Computed values

- CdInPuCl6 (space group P-31c): r2SCAN+U electric field gradient Vzz at Cd -0.29 ×10²¹ V/m², asymmetry parameter η of the Cd EFG tensor 0.28, electric field gradient Vzz at In -0.58 ×10²¹ V/m², asymmetry parameter η of the In EFG tensor 0.53, In quadrupolar coupling constant CQ (absolute value) 10.9 MHz, highest ν_NQR(In) 1.78 MHz
- Mg₂PaOsO₈ (space group #65): r2SCAN meta-GGA CBM effective mass 3.70 m₀
- KCeCuCl6 (space group C2/c): HSE06 hybrid DFT computed lowest direct bandgap 1.31 eV
- C15 ZrIr₂: r2SCAN meta-GGA electric field gradient Vzz at Zr 0.00 ×10²¹ V/m²